According to r2SCAN+rVV10, the (201) surface plane of Sb3Se4 (space group C2/m) has an ionization potential (IP) of 5.1 eV.
At the DFT (r2SCAN) level, the (01-15) surface plane of Mn3Pd5Sn2 (space group R-3m) shows a surface energy of 1.4 J m-2.
According to DFT (r2SCAN), ZnCo2O3(O2) (space group C2/m) has a bulk modulus K of 129 GPa.
According to hybrid DFT (HSE06), B1 LiBr has a theoretical band-gap energy of 6.3 eV. In experiments on it, the band gap is 7.6 eV (rock salt, mostly low-temperature values).
At the DFT (r2SCAN) level, Rb3AuSn4 (space group Pmmn) shows a formation enthalpy of -0.4 eV per atom.
According to derived from the RPA on the spins' coupling (on r2SCAN+U's orbitals), MgFeO(BO3) (space group Pnma) has a RPA stabilization energy of the lowest antiferro- or ferrimagnetic order over FM of 26 meV per magnetic atom.
According to r2SCAN+rVV10, ZnIn2SnP4 (space group I-4) has a G-modulus of 38 GPa and a Young's modulus (Y) of 97.8 GPa.
At the r2SCAN+rVV10 level, the (110) surface plane of In2SnSe (space group I-42d) shows a surface energy of 0.5 J m-2.